DFT results

| Crystal | System | Theory | Result |
|---|---|---|---|
| [Zn(C$_{4}$H$_{5}$NO$_{4}$)(H$_{2}$O)$_{3}$] dissolved in water | octahedral, singlet, ligand bound by 1 amine N and 2 carboxyl O; ligand, in any protonation state: L-aspartate | ωB97M-V/SMD//B3LYP-D4 with no outer waters | lowest Wiberg bond order from Zn to the ligand's carboxyl O 0.11; highest Wiberg bond order from Zn to the ligand's carboxyl O 0.12; Wiberg bond order from Zn to the ligand's amine N 0.15; Wiberg bond order from Zn to water 0.10 |
| aqueous [Zn(C$_{2}$HO$_{4}$)(H$_{2}$O)$_{4}$]⁺ ion | octahedral, singlet, ligand bound by 2 carboxyl O, protonated at carboxyl O; ligand, in any protonation state: oxalate | ωB97M-V/SMD//B3LYP-D4 with no outer waters | lowest Wiberg bond order from Zn to the ligand's carboxyl O 0.08; highest Wiberg bond order from Zn to the ligand's carboxyl O 0.13; lowest Wiberg bond order from Zn to water 0.11; highest Wiberg bond order from Zn to water 0.12 |